First-principles data

When trigonal BaLaIr in P3m1 is calculated with PET-MAD-S 1.6 (machine-learned potential), the c44 is 12.31 GPa, the Poisson's ratio (Hill) is 0.309, the polycrystalline longitudinal sound velocity is 2.624 km s⁻¹, the isotropic aggregate VS is 1.378 km s⁻¹ and the θD from the mean sound velocity is 136.1 K.

When tetragonal MnFe2ZnN in P4/mmm is calculated with PET-OMat-S (machine-learned potential), the c44 is 48.67 GPa, the Poisson's ratio (Hill) is 0.245, the polycrystalline longitudinal sound velocity is 4.845 km s⁻¹, the isotropic aggregate VS is 2.816 km s⁻¹ and the θD from the mean sound velocity is 419.9 K.

We ran PET-OMat-S (machine-learned potential) on CuGa2Te4 in P-42m and found that its c44 is 19.75 GPa, its Poisson's ratio (Hill) is 0.305, its polycrystalline longitudinal sound velocity is 2.966 km s⁻¹, its isotropic aggregate VS is 1.570 km s⁻¹ and its θD from the mean sound velocity is 167.8 K.

When rhombohedral Ir4Cu3 in R3 is calculated with SevenNet-0 (machine-learned potential), the c44 is 41.66 GPa, the Poisson's ratio (Hill) is 0.401, the polycrystalline longitudinal sound velocity is 4.113 km s⁻¹, the isotropic aggregate VS is 1.676 km s⁻¹ and the θD from the mean sound velocity is 236.9 K.

We ran SevenNet-l3i5 (machine-learned potential) on tetragonal Zr4RuPd in P4/mmm (remark: doubtful: it relaxed to a cell whose proportions differ from the given one's by over 8%) and found that its c44 is 25.83 GPa, its Poisson's ratio (Hill) is 0.403, its polycrystalline longitudinal sound velocity is 4.129 km s⁻¹, its isotropic aggregate VS is 1.667 km s⁻¹ and its θD from the mean sound velocity is 205.9 K.

When tetragonal Sc3Mn2Zn in P4/mmm is calculated with MACE-MPA-0 (machine-learned potential), the c44 is 50.26 GPa, the Poisson's ratio (Hill) is 0.270, the polycrystalline longitudinal sound velocity is 4.607 km s⁻¹, the isotropic aggregate VS is 2.585 km s⁻¹ and the θD from the mean sound velocity is 325.8 K.

When tetragonal ScRhZn2 in I4/mmm is calculated with PET-OMat-S (machine-learned potential), the c44 is 78.63 GPa, the Poisson's ratio (Hill) is 0.340, the polycrystalline longitudinal sound velocity is 4.761 km s⁻¹, the isotropic aggregate VS is 2.344 km s⁻¹ and the θD from the mean sound velocity is 313.4 K.

We ran PET-OMAD-S (machine-learned potential) on trigonal NiCuSb2 in P-3m1 and found that its c44 is 42.53 GPa, its Poisson's ratio (Hill) is 0.316, its polycrystalline longitudinal sound velocity is 4.202 km s⁻¹, its isotropic aggregate VS is 2.182 km s⁻¹ and its θD from the mean sound velocity is 277.9 K.

We ran MACE-MPA-0 (machine-learned potential) on tetragonal GdSnO in P4/nmm and found that its c44 is 18.21 GPa, its Poisson's ratio (Hill) is 0.324, its polycrystalline longitudinal sound velocity is 3.865 km s⁻¹, its isotropic aggregate VS is 1.972 km s⁻¹ and its θD from the mean sound velocity is 236.9 K.

When Li2ScBS4 in I-4 is calculated with MACE-MPA-0+D3(BJ) (machine-learned potential), the c44 is 22.67 GPa, the Poisson's ratio (Hill) is 0.365, the polycrystalline longitudinal sound velocity is 5.806 km s⁻¹, the isotropic aggregate VS is 2.678 km s⁻¹ and the θD from the mean sound velocity is 341.1 K.

We ran PBEsol on trigonal HgCd3STe3 in P3m1 and found that its c44 is 11.81 GPa, its Poisson's ratio (Hill) is 0.360, its polycrystalline longitudinal sound velocity is 3.163 km s⁻¹, its isotropic aggregate VS is 1.479 km s⁻¹ and its θD from the mean sound velocity is 156.5 K.

We ran PBEsol on tetragonal Ga4SnSb2Te in I-42m and found that its c44 is 34.18 GPa, its Poisson's ratio (Hill) is 0.258, its polycrystalline longitudinal sound velocity is 3.889 km s⁻¹, its isotropic aggregate VS is 2.222 km s⁻¹ and its θD from the mean sound velocity is 239.1 K.